SbPSe3 [Cc]
functional: r²SCAN+rVV10
calculated density: 4.80 g/cm^3
ΔE vs. competing phases: 89 meV per atom
cohesive energy (E_coh): 3.00 eV atom⁻¹

Ca₂Pd₃Au [R3̄m]
functional: DFT-r2SCAN
calculated density: 8.53 g/cm^3
ΔE vs. competing phases: -14 meV per atom
cohesive energy (E_coh): 4.06 eV atom⁻¹
total density of states (TDOS) at EF: 0.39 per eV per atom

KIO₂F₂ [Pca2₁]
functional: r²SCAN+rVV10
calculated density: 3.91 g/cm^3
ΔE vs. competing phases: 11 meV per atom
cohesive energy (E_coh): 3.23 eV atom⁻¹

Sc₂WO₆ [Pnma]
functional: DFT-r2SCAN
calculated density: 5.75 g/cm^3
ΔE vs. competing phases: 46 meV per atom
cohesive energy (E_coh): 6.84 eV atom⁻¹